According to r2SCAN with HSE06 band edges, a terbium-on-silver substitution in AgCu2PSe4 (space group I-42m) (remark: further charges may be stable) has a free-to-bound emission linewidth at 300 K (electron capture in charge state +2) of 0.23 eV.
At the r2SCAN with HSE06 band edges level, N on O's site in SrSnO3 (space group Imma) (site 8g at 0.25 0.04 0.25) (remark: The perfect crystal gains by a distortion that a defect or a carrier set off in another calculation, so it is probably unstable at 0 K, and these numbers are for the undistorted form) shows a (+/0) donor level above the valence band of 1.38 eV, a (+/0) donor level below the conduction band of 2.09 eV, a (0/-) acceptor level above the valence band of 2.33 eV and a (0/-) acceptor level below the conduction band of 1.14 eV.